DFT results

N2 V1 W1 (Pmm2), +2.4% biaxial strain in the (001) plane; TPSS; density of states within about 0.2 eV of the Fermi level: 0.493 states/eV per atom
Cl9 Cs1 W3 (P-3), -1.6% biaxial strain in the (0001) plane; DFT-PBEsol; energy relative to the unstrained cell: 0.812 meV/atom; mean in-plane stress, positive in tension: 0.128 GPa